DFT results

According to scalar-relativistic CCSD(T), an isolated pair of neutral Ru and Ba atoms (lowest electronic state found, head-on collision, by centre-of-mass energy) (remark: not checked against measurements; less sure, as one determinant describes the pair poorly) has an internuclear separation at closest approach for E = 1000 eV of 0.719 Å. According to scalar-relativistic PBE0, a pair of neutral Cd and In atoms in vacuum (lowest electronic state found, head-on collision, by centre-of-mass energy) (remark: not checked against measurements) has an internuclear separation at closest approach for E = 1 eV of 2.286 Å, an internuclear separation at closest approach for E = 3 eV of 2.070 Å, an internuclear separation at closest approach for E = 10 eV of 1.788 Å, an internuclear separation at closest approach for E = 30 eV of 1.521 Å, an internuclear separation at closest approach for E = 100 eV of 1.236 Å and an internuclear separation at closest approach for E = 300 eV of 0.975 Å. According to scalar-relativistic CCSD(T), a pair of neutral Cu and Hf atoms in vacuum (lowest electronic state found, head-on collision, by centre-of-mass energy) (remark: not checked against measurements; lacks spin-orbit coupling, which matters here; less sure, as one determinant describes the pair poorly) has an internuclear separation at closest approach for E = 1 eV of 1.890 Å and an internuclear separation at closest approach for E = 100 eV of 1.069 Å. At the scalar-relativistic CCSD(T) level, a pair of neutral Ar and Pb atoms in vacuum (lowest electronic state found, head-on collision, by centre-of-mass energy) (remark: not checked against measurements) shows an internuclear separation at closest approach for E = 300 eV of 0.882 Å, an internuclear separation at closest approach for E = 1000 eV of 0.635 Å and an internuclear separation at closest approach for E = 3000 eV of 0.4427 Å. According to scalar-relativistic Hartree-Fock, an isolated pair of neutral H and S atoms (lowest electronic state found, head-on collision, by centre-of-mass energy) (remark: not checked against measurements) has an internuclear separation at closest approach for E = 1 eV of 0.972 Å, an internuclear separation at closest approach for E = 3 eV of 0.912 Å, an internuclear separation at closest approach for E = 10 eV of 0.788 Å, an internuclear separation at closest approach for E = 30 eV of 0.625 Å, an internuclear separation at closest approach for E = 100 eV of 0.4136 Å and an internuclear separation at closest approach for E = 300 eV of 0.2365 Å. According to scalar-relativistic CCSD(T), an isolated pair of neutral Be and Al atoms (lowest electronic state found, head-on collision, by centre-of-mass energy) (remark: not checked against measurements) has an internuclear separation at closest approach for E = 1 eV of 1.836 Å, an internuclear separation at closest approach for E = 3 eV of 1.594 Å, an internuclear separation at closest approach for E = 10 eV of 1.266 Å, an internuclear separation at closest approach for E = 30 eV of 0.912 Å, an internuclear separation at closest approach for E = 100 eV of 0.615 Å and an internuclear separation at closest approach for E = 300 eV of 0.4157 Å. At the scalar-relativistic ωB97M-V level, a pair of neutral H and F atoms in vacuum (lowest electronic state found, head-on collision, by centre-of-mass energy) (remark: not checked against measurements) shows an internuclear separation at closest approach for E = 1000 eV of 0.0823 Å. According to scalar-relativistic PBE0, a pair of neutral Na and Sc atoms in vacuum (lowest electronic state found, head-on collision, by centre-of-mass energy) (remark: not checked against measurements) has an internuclear separation at closest approach for E = 1 eV of 2.172 Å, an internuclear separation at closest approach for E = 3 eV of 1.827 Å, an internuclear separation at closest approach for E = 10 eV of 1.475 Å, an internuclear separation at closest approach for E = 30 eV of 1.184 Å, an internuclear separation at closest approach for E = 100 eV of 0.860 Å and an internuclear separation at closest approach for E = 300 eV of 0.608 Å. According to scalar-relativistic MP2, an isolated pair of neutral Os and Au atoms (lowest electronic state found, head-on collision, by centre-of-mass energy) (remark: not checked against measurements; lacks spin-orbit coupling, which matters here) has an internuclear separation at closest approach for E = 10 eV of 1.725 Å, an internuclear separation at closest approach for E = 30 eV of 1.511 Å and an internuclear separation at closest approach for E = 100 eV of 1.251 Å. According to scalar-relativistic ωB97M-V, a pair of neutral Br and Ba atoms in vacuum (lowest electronic state found, head-on collision, by centre-of-mass energy) (remark: not checked against measurements) has an internuclear separation at closest approach for E = 1 eV of 2.107 Å, an internuclear separation at closest approach for E = 3 eV of 2.023 Å, an internuclear separation at closest approach for E = 10 eV of 1.834 Å, an internuclear separation at closest approach for E = 30 eV of 1.575 Å, an internuclear separation at closest approach for E = 100 eV of 1.245 Å and an internuclear separation at closest approach for E = 300 eV of 0.950 Å. According to scalar-relativistic PBE0, an isolated pair of neutral Na and V atoms (lowest electronic state found, head-on collision, by centre-of-mass energy) (remark: not checked against measurements) has an internuclear separation at closest approach for E = 1000 eV of 0.411 Å and an internuclear separation at closest approach for E = 3000 eV of 0.2576 Å. According to scalar-relativistic LDA, a pair of neutral Au and Bi atoms in vacuum (lowest electronic state found, head-on collision, by centre-of-mass energy) (remark: not checked against measurements) has an internuclear separation at closest approach for E = 300 eV of 1.067 Å, an internuclear separation at closest approach for E = 1000 eV of 0.811 Å and an internuclear separation at closest approach for E = 3000 eV of 0.607 Å. At the scalar-relativistic r2SCAN level, an isolated pair of neutral K and Tl atoms (lowest electronic state found, head-on collision, by centre-of-mass energy) (remark: not checked against measurements) shows an internuclear separation at closest approach for E = 300 eV of 0.880 Å, an internuclear separation at closest approach for E = 1000 eV of 0.637 Å and an internuclear separation at closest approach for E = 3000 eV of 0.4465 Å. According to scalar-relativistic CCSD(T), a pair of neutral Ca and Te atoms in vacuum (lowest electronic state found, head-on collision, by centre-of-mass energy) (remark: not checked against measurements) has an internuclear separation at closest approach for E = 1 eV of 2.097 Å, an internuclear separation at closest approach for E = 3 eV of 1.991 Å, an internuclear separation at closest approach for E = 10 eV of 1.769 Å, an internuclear separation at closest approach for E = 30 eV of 1.481 Å, an internuclear separation at closest approach for E = 100 eV of 1.159 Å and an internuclear separation at closest approach for E = 300 eV of 0.866 Å. According to scalar-relativistic MP2, a pair of neutral As and Ir atoms in vacuum (lowest electronic state found, head-on collision, by centre-of-mass energy) (remark: not checked against measurements; lacks spin-orbit coupling, which matters here) has an internuclear separation at closest approach for E = 1 eV of 1.686 Å, an internuclear separation at closest approach for E = 3 eV of 1.642 Å, an internuclear separation at closest approach for E = 10 eV of 1.535 Å, an internuclear separation at closest approach for E = 30 eV of 1.372 Å, an internuclear separation at closest approach for E = 100 eV of 1.143 Å and an internuclear separation at closest approach for E = 300 eV of 0.912 Å. According to scalar-relativistic PBE0, a pair of neutral Si and Co atoms in vacuum (lowest electronic state found, head-on collision, by centre-of-mass energy) (remark: not checked against measurements) has an internuclear separation at closest approach for E = 1 eV of 1.595 Å, an internuclear separation at closest approach for E = 3 eV of 1.508 Å, an internuclear separation at closest approach for E = 10 eV of 1.330 Å, an internuclear separation at closest approach for E = 30 eV of 1.114 Å, an internuclear separation at closest approach for E = 100 eV of 0.877 Å and an internuclear separation at closest approach for E = 300 eV of 0.671 Å. According to scalar-relativistic CCSD(T), an isolated pair of neutral As and Ba atoms (lowest electronic state found, head-on collision, by centre-of-mass energy) (remark: not checked against measurements; less sure, as one determinant describes the pair poorly) has an internuclear separation at closest approach for E = 10 eV of 1.789 Å and an internuclear separation at closest approach for E = 30 eV of 1.518 Å. According to scalar-relativistic r2SCAN, a pair of neutral C and Ag atoms in vacuum (lowest electronic state found, head-on collision, by centre-of-mass energy) (remark: not checked against measurements) has an internuclear separation at closest approach for E = 1 eV of 1.499 Å, an internuclear separation at closest approach for E = 3 eV of 1.411 Å, an internuclear separation at closest approach for E = 10 eV of 1.244 Å, an internuclear separation at closest approach for E = 30 eV of 1.043 Å, an internuclear separation at closest approach for E = 100 eV of 0.812 Å and an internuclear separation at closest approach for E = 300 eV of 0.620 Å. At the scalar-relativistic MP2 level, a pair of neutral V and Pt atoms in vacuum (lowest electronic state found, head-on collision, by centre-of-mass energy) (remark: not checked against measurements; lacks spin-orbit coupling, which matters here) shows an internuclear separation at closest approach for E = 30 eV of 1.283 Å and an internuclear separation at closest approach for E = 100 eV of 1.065 Å. According to scalar-relativistic LDA, a pair of neutral F and Ar atoms in vacuum (lowest electronic state found, head-on collision, by centre-of-mass energy) (remark: not checked against measurements) has an internuclear separation at closest approach for E = 1000 eV of 0.3581 Å and an internuclear separation at closest approach for E = 3000 eV of 0.2198 Å. According to scalar-relativistic ωB97M-V, a pair of neutral Ba and Tl atoms in vacuum (lowest electronic state found, head-on collision, by centre-of-mass energy) (remark: not checked against measurements) has an internuclear separation at closest approach for E = 300 eV of 1.054 Å, an internuclear separation at closest approach for E = 1000 eV of 0.790 Å and an internuclear separation at closest approach for E = 3000 eV of 0.580 Å. At the scalar-relativistic Hartree-Fock level, an isolated pair of neutral He and Br atoms (lowest electronic state found, head-on collision, by centre-of-mass energy) (remark: not checked against measurements) shows an internuclear separation at closest approach for E = 1 eV of 1.892 Å, an internuclear separation at closest approach for E = 3 eV of 1.550 Å, an internuclear separation at closest approach for E = 10 eV of 1.172 Å, an internuclear separation at closest approach for E = 30 eV of 0.863 Å, an internuclear separation at closest approach for E = 100 eV of 0.610 Å and an internuclear separation at closest approach for E = 300 eV of 0.4064 Å. According to scalar-relativistic MP2, a pair of neutral Mg and P atoms in vacuum (lowest electronic state found, head-on collision, by centre-of-mass energy) (remark: not checked against measurements) has an internuclear separation at closest approach for E = 3 eV of 1.737 Å, an internuclear separation at closest approach for E = 10 eV of 1.472 Å, an internuclear separation at closest approach for E = 30 eV of 1.136 Å, an internuclear separation at closest approach for E = 100 eV of 0.816 Å, an internuclear separation at closest approach for E = 300 eV of 0.597 Å and an internuclear separation at closest approach for E = 1000 eV of 0.3769 Å. According to scalar-relativistic LDA, an isolated pair of neutral Zn and Nb atoms (lowest electronic state found, head-on collision, by centre-of-mass energy) (remark: not checked against measurements) has an internuclear separation at closest approach for E = 1 eV of 1.972 Å, an internuclear separation at closest approach for E = 3 eV of 1.825 Å, an internuclear separation at closest approach for E = 10 eV of 1.586 Å, an internuclear separation at closest approach for E = 30 eV of 1.330 Å, an internuclear separation at closest approach for E = 100 eV of 1.055 Å and an internuclear separation at closest approach for E = 300 eV of 0.820 Å. At the scalar-relativistic Hartree-Fock level, a pair of neutral H and Si atoms in vacuum (lowest electronic state found, head-on collision, by centre-of-mass energy) (remark: not checked against measurements) shows an internuclear separation at closest approach for E = 1000 eV of 0.1095 Å. At the scalar-relativistic Hartree-Fock level, a pair of neutral Ga and Mo atoms in vacuum (lowest electronic state found, head-on collision, by centre-of-mass energy) (remark: not checked against measurements) shows an internuclear separation at closest approach for E = 1000 eV of 0.613 Å and an internuclear separation at closest approach for E = 3000 eV of 0.4374 Å. At the scalar-relativistic MP2 level, an isolated pair of neutral Tc and Pb atoms (lowest electronic state found, head-on collision, by centre-of-mass energy) (remark: not checked against measurements) shows an internuclear separation at closest approach for E = 300 eV of 0.996 Å, an internuclear separation at closest approach for E = 1000 eV of 0.748 Å and an internuclear separation at closest approach for E = 3000 eV of 0.548 Å. At the scalar-relativistic LDA level, a pair of neutral Tc and Pt atoms in vacuum (lowest electronic state found, head-on collision, by centre-of-mass energy) (remark: not checked against measurements; lacks spin-orbit coupling, which matters here) shows an internuclear separation at closest approach for E = 1 eV of 1.729 Å, an internuclear separation at closest approach for E = 3 eV of 1.679 Å, an internuclear separation at closest approach for E = 10 eV of 1.561 Å, an internuclear separation at closest approach for E = 30 eV of 1.396 Å and an internuclear separation at closest approach for E = 100 eV of 1.175 Å. According to scalar-relativistic CCSD(T), an isolated pair of neutral Ti and Tl atoms (lowest electronic state found, head-on collision, by centre-of-mass energy) (remark: not checked against measurements; lacks spin-orbit coupling, which matters here) has an internuclear separation at closest approach for E = 1 eV of 2.220 Å, an internuclear separation at closest approach for E = 3 eV of 2.037 Å, an internuclear separation at closest approach for E = 10 eV of 1.756 Å, an internuclear separation at closest approach for E = 30 eV of 1.463 Å and an internuclear separation at closest approach for E = 100 eV of 1.148 Å. According to scalar-relativistic PBE0, a pair of neutral Rh and Lu atoms in vacuum (lowest electronic state found, head-on collision, by centre-of-mass energy) (remark: not checked against measurements) has an internuclear separation at closest approach for E = 1000 eV of 0.709 Å and an internuclear separation at closest approach for E = 3000 eV of 0.524 Å. According to scalar-relativistic ωB97M-V, an isolated pair of neutral C and Sc atoms (lowest electronic state found, head-on collision, by centre-of-mass energy) (remark: not checked against measurements) has an internuclear separation at closest approach for E = 1 eV of 1.317 Å, an internuclear separation at closest approach for E = 3 eV of 1.244 Å, an internuclear separation at closest approach for E = 10 eV of 1.096 Å, an internuclear separation at closest approach for E = 30 eV of 0.922 Å, an internuclear separation at closest approach for E = 100 eV of 0.717 Å and an internuclear separation at closest approach for E = 300 eV of 0.523 Å. According to scalar-relativistic PBE0, a pair of neutral S and Br atoms in vacuum (lowest electronic state found, head-on collision, by centre-of-mass energy) (remark: not checked against measurements) has an internuclear separation at closest approach for E = 1 eV of 1.683 Å, an internuclear separation at closest approach for E = 3 eV of 1.616 Å, an internuclear separation at closest approach for E = 10 eV of 1.470 Å, an internuclear separation at closest approach for E = 30 eV of 1.277 Å, an internuclear separation at closest approach for E = 100 eV of 1.013 Å and an internuclear separation at closest approach for E = 300 eV of 0.748 Å.